Calculated properties

formula & space group & method & result \\
\hline
Mo3 Nb1 W1 & I4mm & PET-OMat-S (machine-learned potential) & bulk modulus 241 GPa \\
Ni9 Ti1 Y1 Zr1 & R3m & PBEsol & density of states within about 0.4 eV of the Fermi level 1.075 states/eV per atom; shear modulus (Hill average) 76.90 GPa; Young's modulus (Hill average) 202.7 GPa; highest zone-centre vibration of the computed cell 373.1 cm⁻¹; energy of mixing from YZr2Ni9 and YTi2Ni9 in the R-3m structure -1.194 meV/atom; Poisson's ratio (Hill average) 0.318 \\